Computed values

Calculations on tetragonal SnPbS₂ (P4/mmm, tetragonal) with DFT (r2SCAN) (remark: doubtful: the cell and its end members may not have kept one structure) yield an energy of mixing from PbS and SnS in the Fm-3m structure of 8.079 meV/atom.